Task: estimate the vdW-DF-cx result for orthorhombic ordered LiCl0.8Br0.2 (Immm) (under 10 GPa).
Answer: theoretical band gap 6.01 eV

Task: estimate the GGA-PBEsol result for orthorhombic Al2LaNaGe2 (Pmm2).
Answer: theoretical band gap 0.00 eV

Q: What does PBE0 give for tetragonal ordered Ba0.5Sr0.5TiO3 (P4mm) (biaxial ε_∥ = +1.5%, (001) plane)?
A: The theoretical band gap is 3.97 eV.
Measurements on Ba0.5Sr0.5TiO3 (alloy, Pm-3m) find an optical gap of 3.05 eV (film, spin-coated at 5500 rpm on Si(100), annealed 850 C, reflectance Tauc plot).

Task: estimate the HSE06 hybrid DFT result for wurtzite CdSe (P63mc) (-0.75% biaxial strain in the (0001) plane).
Answer: theoretical band gap 1.62 eV
In experiments on unstrained CdSe (hexagonal, P63mc), the band gap is 1.74 eV.

Task: estimate the GGA-PBE result for rhombohedral ordered CuIn0.5Al0.5O2 (R-3m) (ε_[0001] = +3%, uniaxial).
Answer: theoretical band gap 0.55 eV

Q: What does rVV10 give for hexagonal GeSb4Te7 (P-3m1) (+2.4% biaxial strain in the (0001) plane, other dimensions held) (remark: doubtful: the gap is so narrow that the bands may be crossed or inverted)?
A: The theoretical band gap is 0.14 eV.
Experiment gives GeSb4Te7 (amorphous) an optical gap of 0.5 eV (film, optical transmission).

Q: What does PBE0 give for indium nitride (InN)?
A: The theoretical band gap is 1.42 eV.
In experiments on it, the band gap is 0.7 eV (approximate).

Q: What does rev-vdW-DF2 give for trigonal Sb4NI (P3m1) (at the lattice parameters of As4NI)?
A: The theoretical band gap is 0.00 eV.

Q: What does DFT-LDA give for zinc-blende aluminum phosphide (F-43m) (+1.6% (001) biaxial strain, out-of-plane dimension fixed)?
A: The theoretical band gap is 1.45 eV.
Measurements on unstrained AlP (F-43m) find a band gap of 2.43 eV.

Task: estimate the HSE06 hybrid DFT result for rhombohedral ordered Mg0.6Zn0.4O (R-3m).
Answer: theoretical band gap 4.72 eV

Task: estimate the PBE0@PBE result for rhombohedral Na2HCl (R-3m) (biaxial ε_∥ = -0.8%, (0001) plane).
Answer: theoretical band gap 5.84 eV

Q: What does GGA-PBE give for trigonal AlSb2AsTe5 (P3m1)?
A: The theoretical band gap is 0.00 eV.

Q: What does r²SCAN+rVV10 give for rhombohedral ordered In0.5Ga0.5Se0.5Te0.5 (R3m)?
A: The theoretical band gap is 0.73 eV.

Task: estimate the AM05+U result for Pb2Zn2S3Se (P3m1) (on the lattice of Cd2Zn2S3Se).
Answer: theoretical band gap 0.70 eV

Task: estimate the r2SCAN meta-GGA result for orthorhombic CdPb3Te4 (Imma) (biaxial ε_∥ = -1.6%, (100) plane).
Answer: theoretical band gap 0.24 eV

Task: estimate the HSE06 hybrid DFT result for tetragonal PbCu2GeS4 (I-4) (biaxial ε_∥ = +2.4%, (001) plane).
Answer: theoretical band gap 1.39 eV
As measured, unstrained PbCu2GeS4 (trigonal) has a band gap of 1.55 eV.